Calculated properties

hexagonal TiSTe (space group P-6m2) | r2SCAN+rVV10 | calculated band gap: 0.00 eV
tetragonal MgCu2SnSe4 (magnesium copper tin selenide) (space group I-4), +1.5% shear strain between [110] and [001] | B3LYP | calculated band gap: 1.24 eV
tetragonal SnCd2Hg2Se5 (tin cadmium mercury selenide) (space group I-4m2) | r²SCAN | calculated band gap: 0.16 eV
tetragonal LaLuCu2O2S2 (space group P4mm) | HSE06 | calculated band gap: 2.38 eV
tetragonal Y-Zr-Ir-Al compound YZrIr2Al (space group I-4m2), +2.4% uniaxial strain along [001] | HSE06 | calculated band gap: 0.00 eV
monoclinic Hf5Zr3O4 (hafnium zirconium oxide) (space group Cm) | HSE06 | calculated band gap: 0.00 eV
rhombohedral CdAlBiS (cadmium aluminum bismuth sulfide) (space group R3m), on the lattice of CdAlSbS | GGA-PBEsol | calculated band gap: 0.00 eV
hexagonal TiGaB (titanium gallium boride) (space group P-6m2), +1% biaxial strain in the (0001) plane | GGA-PBEsol | calculated band gap: 0.00 eV
rhombohedral PdNiO2 (palladium nickel oxide) (space group R-3m) | r2SCAN+SOC | calculated band gap: 0.00 eV
cubic Ca-Sn compound Ca3Sn (space group Pm-3m) | r2SCAN+SOC | calculated band gap: 0.00 eV
orthorhombic Sc7AlN8 (scandium aluminum nitride) (space group Cmmm) | DSH | calculated band gap: 1.39 eV
trigonal Ta3NbW2C3 (tantalum niobium tungsten carbide) (space group P3m1) | PBEsol+DMFT | calculated band gap: 0.00 eV